Crystal, Case, Method, Remark, Ionization energy [eV]
B2PN, "2D form, biaxial in-plane strain ε = +1.5%", WC, -, 5.08
GeSe, 2D form, HSE06+D3(BJ), doubtful, 6.61
GeS, "sheet, on the lattice of GeSe", WC, -, 5.15
ordered Mg0.5Zn0.5Br2, 2D form, r2SCAN meta-GGA, -, 7.54
Sb2S3, 2D form, optB88-vdW, -, 5.63
ordered Mo0.25W0.75Se2, "2D form, fixed MoW3S8 cell", DFT (PBEsol), -, 5.06
Sn4S5Se3, "sheet, +4.8% biaxial strain in its plane", PBEsol+D3, doubtful, 6.57
V2NiO6, "2D form, biaxial in-plane strain ε = +1.5%", DFT (PBEsol), -, 6.00
InGa5Te5Se, "sheet, +1.5% biaxial strain in its plane", HSE06@PBE, doubtful, 5.69
ordered PbS0.5Se0.5, "2D form, uniaxially strained by +2% along a shortest lattice vector", HSEsol, doubtful, 4.69
BiSbTe3, 2D form, DFT (PBE), -, 5.16
Sb2Se3, "2D form, fixed Sb2S3 cell", DFT (PBE), -, 5.03
ScSbSeSTe, "2D form, biaxial in-plane strain ε = +1%", DFT (PBE), doubtful, 6.13
ordered W0.5Mo0.5Se2, "2D form, biaxial in-plane strain ε = +1%", revTPSS, -, 5.37
AuGaBr4, sheet, DFT (PBE), -, 5.49
PbSn3O4, 2D form, DFT (PBE), doubtful, 5.40
WO2, 2D form, DFT-LDA, -, 6.67
MoSeTe, 2D form, DFT-LDA, -, 5.26
MoSe2, 2D form, r2SCAN meta-GGA, -, 5.57
Sb3InSe2Te4, 2D form, DFT-LDA, doubtful, 5.22
CrOCl, "2D form, biaxial in-plane strain ε = +2.4%", r2SCAN meta-GGA, -, 6.57
Ge2Bi3SbTe8, "2D form, biaxial in-plane strain ε = +1.5%", HSE06@PBE, -, 5.32
Bi3AsSe6, "2D form, uniaxially strained by +1.2% along a shortest lattice vector", r2SCAN meta-GGA, doubtful, 6.10
Ga2Tl2SeSTe2, 2D form, DFT (PBEsol), doubtful, 5.09
BiSbSe3, 2D form, HSE06@PBE, -, 5.93
InBiSe3, 2D form, DFT (PBE), -, 5.77
ZrHf2S4Se2, 2D form, r2SCAN meta-GGA, -, 6.34
WSeTe, "2D form, biaxial in-plane strain ε = -1.2%", r2SCAN+rVV10, -, 4.98
SbNbC2, "2D form, uniaxial strain of +2.4% in the sheet plane, transverse to the shortest primitive vector", DFT (PBE), doubtful, 5.82
BiAsSeTe2, 2D form, DFT-LDA, -, 5.21
Ta2BiYO4S4, 2D form, HSE06 hybrid DFT, doubtful, 5.55
GaTe, 2D form, revTPSS, -, 5.38